DFT results

At the r2SCAN+rVV10 level, the nonpolar orthorhombic Pbcn polymorph of HfO2 at cation fractions of 6.25% Y and 6.25% Ta (film constrained in plane to the (001) net of the polar phase, biaxially strained by 0%, own lowest-energy orientation, alloy modeled by one Hf28Y2Ta2O64 SQS) shows an average effective coordination number of Y of 5.9, a mean bond length of yttrium atoms of 2.235 angstrom, an average effective coordination number of Hf of 5.8, a mean bond length of hafnium atoms of 2.090 angstrom, an average effective coordination number of Ta of 5.7 and a mean bond length of tantalum atoms of 1.995 angstrom.

At the r2SCAN+rVV10 level, non-polar orthorhombic (Pbcn) HfO2 with Y on 12.5% of the cation sites and Mo on 6.25% of the cation sites (stress-free, one quasi-random Hf26Y4Mo2O64 cell) shows an average effective coordination number of Y of 5.7, a mean bond length of yttrium atoms of 2.221 angstrom, an average effective coordination number of Hf of 5.7, a mean bond length of hafnium atoms of 2.079 angstrom, an average effective coordination number of Mo of 5.0 and a mean bond length of molybdenum atoms of 1.874 angstrom.